{"formula": "a single Co adatom on Cu(100) under 1.5% of biaxial tension", "xc": "transition-state theory on r2SCAN+rVV10", "remark": "not checked against measurements", "single-path hopping rate in the most favorable direction at 25 °C [s⁻¹]": 25, "single-path hopping rate in the most favorable direction at 100 °C [s⁻¹]": 4400, "single-path hopping rate in the most favorable direction at 250 °C [s⁻¹]": 1.6e+06, "single-path hopping rate in the most favorable direction at 400 °C [s⁻¹]": 4.2e+07}